Calculations on the reaction Ru(cod)(CO)3* → Ru(CO)3* + cod* on Ru(0001) precovered with 1.3 cod per nm² (1.59 nm² cell, cod: 1,5-cyclooctadiene) with rev-vdW-DF2 (remark: this method missed its lab check on clean surfaces' barriers; an adsorbed state may be short-lived; only an estimate, as no saddle converged) yield a barrier height from the adsorbed reactant to the transition state of 2.88 eV. Calculations on the Ir(100) surface reaction Cp → cyclo[CCHCHCHCH] + H (all species adsorbed) with r2SCAN+rVV10//rev-vdW-DF2 (remark: the same calculation in rev-vdW-DF2 missed its lab check) yield a barrier height from the adsorbed reactant to the transition state of 1.31 eV. With optB88-vdW//rev-vdW-DF2, we obtain for the reaction RhCp(CO)2* → Rh(cyclo[CCHCHCHCH])(CO)2* + H* on Rh(211) precovered with 7.9 O per nm² (A = 1.78 nm²) (remark: the same calculation in rev-vdW-DF2 missed its lab check on clean surfaces' barriers; the layer rearranges into a higher form than its reference, and a lower one may exist; an adsorbate's ring lies on the surface, and has nearly left its metal) a barrier height from the adsorbed reactant to the transition state of 0.76 eV. Calculations on CCO* → CO* + C* on O/Mo(321) (O precoverage = 18.9 nm⁻²) (A = 1.11 nm²) with RPBE//rev-vdW-DF2 (remark: the surface itself rearranges; the layer rearranges into a lower form than its reference; an adsorbed state may be short-lived; the layer has a lower arrangement that the search missed; counts from the reactant's rearranged layer; may include a further rebuilding of the surface) yield a barrier height from the adsorbed reactant to the transition state of 1.91 eV.